- Hf_Ti-doped cubic SrTiO₃ (Pm-3m) at 6.25% Ti-site occupancy (1.0×10^21 cm^-3), periodic array of neutral dopants, at the undoped r2SCAN lattice, no spin-orbit coupling: TASK on r2SCAN geometries (remark: the same calculation in HSE06 missed its lab check; forms that distort the whole host were lower) calculated dopant-induced band-gap change ΔEg between host-derived band edges 0.065 eV
- amorphous In-Ga oxide (In:Ga = 1:5), O atom (of those within 4 Å) whose 1s level changes most at an O vacancy holding one H (charge +1): HSE06 ΔSCF on r2SCAN geometries (remark: not checked against measurements; a learned potential made the glass; without the cell's charged background, about 0.2 eV higher per unit of positive charge; some sites aren't minima in HSE06; some sites include a lasting rearrangement of the glass) average O 1s chemical shift from the mean oxygen binding energy in the defect-free film (24 sites) 0.28 eV, lowest of 24 site-resolved oxygen 1s binding-energy shifts, with the oxygen mean in the defect-free film taken as zero -0.50 eV, O 1s binding energy minus its mean over O atoms in the defect-free film, highest of 24 sites 0.91 eV, average O 1s binding energy shift of the 11 O atoms coordinated by 3 Ga, with respect to the O average in the defect-free film 0.27 eV, relative O 1s binding energy (O mean in the defect-free film set to zero), mean across the 10 sites with 1 In + 2 Ga coordination 0.29 eV
- decomposition of surface-bound OC(O)CHC(O)O to surface-bound OC(O)CC(O)O and hydrogen adatom on Pt(111): optB88-vdW//rev-vdW-DF2 (remark: the same calculation in rev-vdW-DF2 missed its lab check) activation barrier relative to the adsorbed reactant 0.86 eV
- Sc single atom on a free-standing 1H-MoTe₂ monolayer with a single O-for-Te substitution in the top Te layer: r2SCAN+rVV10 (remark: this method missed its lab check; the highest hop lies on one face, not in the crossing) energy at the penetration transition state, referenced to the free atom -1.53 eV, energy at the through-sheet saddle point with respect to bulk scandium 2.67 eV, energy difference between the penetration transition state and an adatom on the pristine sheet, positive if the transition state is higher 0.33 eV